{"formula": "alpha-cristobalite SiO2 (101) surface, single silanol coverage 4.9 /nm²", "case": "reaction O-Sn(NMe2)3* → O-SnH(NMe2)2* + MeN=CH2 (β-hydride elimination; following O-H* + Sn(NMe2)4 → O-Sn(NMe2)3* + HNMe2; the grafted Sn is bonded to one O of the surface), 1.63 nm² simulation cell", "xc": "RPBE//r²SCAN+rVV10", "remark": "not checked against measurements", "best-site reaction energy, products separated [eV]": 0.65}
{"formula": "gas-phase dissociative ionization e⁻ + LaCl2(SMe) → LaCl(SMe)⁺ + Cl + 2 e⁻", "xc": "ωB97M-V//ωB97X-D3(BJ)", "remark": "not checked against measurements", "reaction threshold energy from thermochemistry at 0 K [eV]": 10.94}
{"formula": "HF2⁻ attack on an In(OH)2(H2O)-NHIn(OH)2(H2O) cluster representing InN with In–N bond rupture in aqueous medium", "case": "plus 3 explicit H2O, etchant conc. 1 M, route beginning with attachment of the incoming group to the metal", "xc": "ωB97M-V/SMD//B3LYP-D4", "remark": "this method missed its lab check; includes the metal's uptake of water; the metal may hold too few waters; forms with a further bridge, which can be much lower, were left out", "Gibbs energy change ΔG for forming the prereaction complex from the separated reactants at 25 °C [kJ mol⁻¹]": -36.5, "activation free energy from the separated reactants to the first transition state (In–F bond formation) at 25 °C [kJ mol⁻¹]": -16.2, "Gibbs free energy of the first intermediate (bond intact, new non-water ligand on the metal) relative to the separated reactants at 25 °C [kJ mol⁻¹]": -58.7, "Gibbs free energy change ΔG on going from the separated reactants to the second TS (In–F bond formation) at 25 °C [kJ mol⁻¹]": -11.2, "ΔG of the second intermediate vs. separated reactants (bond intact, new ligand other than H2O on the metal, 25 °C) [kJ mol⁻¹]": -68.9, "ΔG(separated reactants → In-N cleavage TS3) at 25 °C [kJ mol⁻¹]": 5.5}
{"formula": "amorphous phase of In-Ga-Zn-O with 2:1:2 cation stoichiometry", "case": "Zn atom (bonded to 4 O; 3.66 Å from the defect) at an O vacancy (charge 0; the missing O was bonded to 2 In and 2 Zn; nearest metals Zn at 1.6 Å, Zn at 1.7 Å, In at 1.9 Å, In at 2.6 Å and Ga at 3.4 Å)", "xc": "r2SCAN", "remark": "such values missed their lab check; a learned potential made the glass; the sign means little, as η is near 1", "⁶⁷Zn quadrupole coupling C_Q (eQV_zz/h) [MHz]": 26.6, "asymmetry η_Q of the quadrupole coupling tensor": 1}